Computed values

aqueous conversion of [Cd(C2H4NO2)(H2O)4]⁺ (octahedral, singlet, ligand bound by 1 amine N and 1 carboxyl O) to [Cd(C2H4NO2)(H2O)5]⁺ (pentagonal bipyramidal, singlet, ligand bound by 1 amine N and 1 carboxyl O), balanced by liquid water; ligand, in any protonation state: glycinate | ωB97M-V/SMD//B3LYP-D4 with 12 explicit outer waters and a learned potential's vibrations (remark: not checked against measurements; unsure by about 10 kJ/mol) | Gibbs energy change under standard-state conditions at 25 °C: 10.0 kJ/mol
bare Mo(110), surface Mo atom (bonded to H and 10 Mo, and to C of the adsorbate; level with the adsorbate-free surface's top heavy atom) beside reacted AlEt3 (split into C4H10Al (on Mo) and C2H5 (on Mo)), coverage 0.89 per nm² | PBEsol ΔSCF on r²SCAN+rVV10 geometries (remark: its lab check passed, but had no case like this; other products may be lower) | BE(Mo 3d5/2) relative to the Fermi edge with single-line experimental calibration: 227.75 eV | ΔE$_{B}$(Mo 3d5/2) relative to the substrate line: -0.15 eV
isolated neutral S–Sr atom pair, lowest electronic state found, relative to the separate atoms | scalar-relativistic r²SCAN (remark: not checked against measurements) | energy relative to the separated atoms at R = 0.2 Å: 11170.3 eV | energy relative to the separated atoms at R = 0.25 Å: 6845.5 eV | energy relative to the separated atoms at R = 0.3 Å: 4461.7 eV | energy relative to the separated atoms at R = 0.35 Å: 3077.9 eV | energy relative to the separated atoms at R = 0.4 Å: 2223.1 eV | energy relative to the separated atoms at R = 0.45 Å: 1631.5 eV
reaction of H$_{3}$PO$_{4}$ with GeH$_{2}$(SiH$_{3}$)–OH (model compound for SiGe) that cleaves the Ge–O linkage in aqueous solution, 3 further explicit waters, etchant at 1 mol/L, associative path | ωB97M-V/C-PCM//B3LYP-D4 (remark: this method missed its lab check) | relative Gibbs energy of the pre-reactive complex (25 °C, separated reactants as zero): 21.5 kJ/mol | Gibbs free energy of the first transition state (Ge-O bond formation and H transfer) relative to the separated reactants at 25 °C: 50.8 kJ/mol | G$_{rel}$ of the intermediate (adduct, 25 °C, separated reactants as reference): 1.8 kJ/mol | free energy of the product complex with respect to the isolated reactants at 25 °C: -6.5 kJ/mol
wurtzite-structure GaN with 25% of its cation sites occupied by Yb, stress-free, one quasi-random Ga36Yb12N48 cell, single domain | HSE (remark: not checked against measurements) | second-order elastic constant C11: 278 GPa | second-order elastic constant C12: 131 GPa | second-order elastic constant C13: 115 GPa | second-order elastic constant C33: 254 GPa | second-order elastic constant C44: 78 GPa
Y-doped polar orthorhombic HfO$_{2}$ (Pca2₁) with Y on 6.25% of cation sites and charge-compensating vacancies on 1.56% of O sites, (111) film at -3% biaxial strain, one quasi-random Hf30Y2O63 cell, single domain, axis 1 the long one and 3 along the polarization as counted from fluorite | DFT-LDA (remark: not checked against measurements) | effective piezoelectric coefficient d$_{33}$,f of a clamped film along the film normal: -3.30 pm/V
the aqueous equilibrium [Cr(H2O)6]³⁺ + NO3⁻ ⇌ [Cr(NO3)(H2O)5]²⁺ + H2O, ligand, in any protonation state: nitrate | LC-ωPBE-D3(BJ)/SMD//B3LYP-D4 with no outer waters (remark: the same calculation in ωB97M-V/SMD missed its lab check; the method's mean absolute error on like measurements is 8.8 log units) | log10 of the stability constant at 25 °C: 3.3
4H-SiC in P63mc, Te on C's site, 4H polytype, quasi-cubic (k) C site, charge +2, no free-carrier scattering, 1e20 defects/cm³, averaged over directions | HSE06 (partly with r²SCAN force constants) + T-matrix and Boltzmann transport (remark: the same calculation in r2SCAN missed its lab check on dopants that give free carriers; the defect's scattering is probably a little low; from a small supercell, whose images affect the defect strongly) | phonon thermal conductivity at 300 K with defect-induced force-constant changes but no mass difference: 285 W/m-K
aqueous-phase acidic hydrolysis of the silicon–nitrogen bond by H$_{3}$O⁺ in silicon nitride modeled as the Si(NH$_{2}$)$_{2}$F-NHSiH$_{3}$ cluster, no further explicit waters, etchant at 1 mol/L, associative path | ωB97M-V/C-PCM//B3LYP-D4 (remark: this method missed its lab check; with so few waters the separated reactants lie too high, so the etchant seems too reactive) | relative Gibbs energy of the pre-reactive complex (25 °C, separated reactants as zero): -91.3 kJ/mol | Gibbs free energy of the first transition state (Si-O bond formation and H transfer) relative to the separated reactants at 25 °C: -30.4 kJ/mol | relative free energy ΔG of the adduct IM1 at 25 °C (separated reactants taken as zero): -156.4 kJ/mol | free energy of the hydrogen-transfer transition state TS2 with respect to the isolated reactants at 25 °C: -26.7 kJ/mol | G$_{rel}$ of intermediate 2 (adduct, 25 °C, reference: reactants at infinite separation): -136.8 kJ/mol | ΔG(TS3, Si–N cleavage) vs. separated reactants at 25 °C: -106.6 kJ/mol
SnO2 (P42/mnm) with Ge on 2.08% of the Sn sites (5.7×10²⁰ cm⁻³), periodic array of neutral dopants, at the undoped r2SCAN lattice, no spin-orbit coupling | r²SCAN (remark: not checked against measurements) | ΔE$_{V}$ on doping (host-core aligned): 0.029 eV | VBM spectral weight: 98 % | atom-projected weight of Ge at the valence band edge E$_{V}$: 0.0 % | CBM shift upon doping, with host-core alignment: -0.041 eV | Bloch spectral weight of the CB edge: 100 % | Ge character at the bottom of the conduction band: 1.5 %
gaseous Ta(NMe2)4, name: tetrakis(dimethylamido)tantalum | ωB97M-V//ωB97X-D3(BJ) | Ta 5d weight in the hole orbital created by vertical ionization: 89 % | C 2p weight in the hole orbital created by vertical ionization: 6 % | RMS radius of the orbital vacated by vertical ionization: 1.5 Å
RuCl₃* → RuCl₂* + Cl* step on ruthenium/silicon-terminated CsCl-type RuSi(110) | RPBE//rev-vdW-DF2 (remark: this method puts whole depositions too far uphill) | reaction energy with each species adsorbed separately: -0.06 eV